ordered Pb2ZnSe1.5Te1.5 (C2/m, #12) was studied in SOGGA, where its atomic volume equals 27.0 A^3/atom.

Zn2AlNSe2 (Cmc21) was studied in GGA-PBEsol, where its ρ equals 5.162 g/cm^3, its mean nearest-neighbor separation equals 2.103 angstrom, its a-axis lattice constant equals 11.28 angstrom, its b-axis lattice constant equals 6.386 angstrom, its unit-cell parameter c equals 5.893 angstrom and its avg. NN distance at the Se site (4 neighbors) equals 2.466 angstrom.